r2SCAN+SOC gives the (110) surface of Ta4Al5 (I4/mmm) (12.5 Å film) a work function φ of 4.5 eV.
r²SCAN predicts that a neutral Cu-on-Ag antisite (next to 8 Ag and 4 In) in Ag4CuIn (Cm) (36-atom cell) has a DOS within ~0.4 eV of EF of 0.279 states/eV per atom.
r²SCAN predicts that a (001) slab of Ga5Au2 (C2/c) (7.4 Å film) has a DOS within ~0.2 eV of EF of 0.359 states/eV per atom.
LDA predicts that CaLaNi4Ge2 (P-6m2) has a DOS within ~0.2 eV of EF of 0.639 states/eV per atom.
HSE06 gives the (100) surface of Cs2SbOF5 (I4mm) (6.3 Å film) a calculated smallest direct gap of 5.277 eV.
PBEsol gives C substituting for N (5-fold site) in Mg3N2 (P63/mmc) (1 in 28) a substitution energy of 4.6 eV.
LDA predicts that Al substituting for Co (site 2 of 3) in Fe7Co5Ni2 (P4/mmm) (20% Al) has a DOS within ~0.4 eV of EF of 1.200 states/eV per atom, a spin polarization near EF of -67.72 %, a net spin magnetic moment per cell of 25.39 μB and a largest local magnetic moment (spin contribution) of 2.709 μB.
rMGGAC gives a (101) slab of BeNaP (P4/nmm) (13.0 Å film) an ionization potential (IP) of 4.7 eV.
BEEF-vdW gives a (001) slab of VMo2O6 (P4_2/mnm) (4.2 Å film) a largest local magnetic moment (spin contribution) of 2.411 μB.
SevenNet-0 (machine-learned potential) gives a neutral Li interstitial in Sr3FeN3 (P63/m) (28-atom cell, from the pure elements) an E_form of 1.0 eV.
HSE06 predicts that a (10-10) slab of CaSr2O3 (P-3m1) (6.1 Å film) has a calculated smallest direct gap of 2.661 eV.
PBEsol gives a (110) slab of ordered CdS0.5Se0.5 (I4_1/amd) (7.8 Å film) a surface energy of 0.6 J m⁻².
r²SCAN gives a (100) slab of Al2Ga4AsSb5 (C2) (6.4 Å film) a CBM depth below vacuum of 4.7 eV.
PBEsol gives Pd6MnV2 (C2/m) (remark: doubtful) a magnetic moment per atom of 0.3 μB per atom.
PBEsol gives Nb2Co2GaAs (I-42d) an average volume per atom of 15 Å³ per atom.
rev-vdW-DF2 predicts that a neutral Ti-site vacancy (V_Ti) in ordered TiCl1.5Br1.5 (P-62m) (24-atom cell) has a DOS within ~0.4 eV of EF of 0.159 states/eV per atom.